Computed values

1. ordered Si1.5Ge0.5C (Cm): hybrid DFT (HSE06) electronic density of states near the Fermi level (within about 0.4 eV) 0.120 states/eV per atom
2. Ag5CuPt2 (I4/mmm): DFT (LDA) electronic density of states near the Fermi level (within about 0.4 eV) 0.360 states/eV per atom